Simulation summary

1. Cs3Co2O5 in P212121: r²SCAN+U largest atomic moment 2.88 μB, magnetisation 0.06 T, lead of parallel spins over the best other order -228 meV per magnetic atom
2. GeBr in P-3m1, start: r²SCAN: G0W0@r²SCAN least direct gap by G0W0 from r2SCAN 1.07 eV, excess of the least direct gap over the band gap by G0W0 from r2SCAN 0.00 eV
3. BaTbAgS3 in C2/m: r2SCAN (remark: 4f levels left out) calculated band gap 1.28 eV
4. YFe4Al8 in I4/mmm: r2SCAN density 4.62 g/cm³, energy above competing phases -28 meV/atom, cohesive energy 4.34 eV/atom, states at Fermi level 0.48 per eV per atom
5. RbZn3Sb3 in Fmmm: r²SCAN+rVV10 density 5.19 g/cm³, cohesive energy 2.24 eV/atom, states at Fermi level 0.205 per eV per atom
6. ThOs2Sn in Fm-3m: HSE06 calculated least direct gap 0.47 eV
7. SrGa2P2 in R-3m, temperature: 300: Boltzmann equation in PET-MAD, on a structure that the potential relaxed and DFT didn't mean lattice thermal conductivity at 300 K by the Boltzmann equation in a learned potential 11.36 W/(m K), lattice thermal conductivity in its best direction at 300 K by the Boltzmann equation in a learned potential 11.69 W/(m K), lattice thermal conductivity in its worst direction at 300 K by the Boltzmann equation in a learned potential 10.71 W/(m K), ratio of the best direction's lattice thermal conductivity to the worst's at 300 K by the Boltzmann equation in a learned potential 1.09, mean lattice thermal conductivity with one isotope of each element at 300 K by the Boltzmann equation in a learned potential 11.61 W/(m K), mean width of the phonons, as a share of their frequency, at 300 K by the Boltzmann equation in a learned potential 1.0 %
8. Th5O8Se2 in I4/mmm: r2SCAN net moment 0.00 μB/atom
9. Mn3SeS2 in Cmc21: r2SCAN spin polarisation of a current along its best direction 0.0 %, largest altermagnetic splitting 0.00 eV, mean altermagnetic splitting 0.000 eV, lead of the best altermagnetic order over the best other -7.2 meV per magnetic atom
10. Co2F7 in P-1: r²SCAN+U volume 12.3 Å³/atom
11. NiBe2 in Pnma: r2SCAN net moment 0.00 μB/atom
12. KAu3Te2 in P-3m1: HSEsol energy of formation -0.36 eV/atom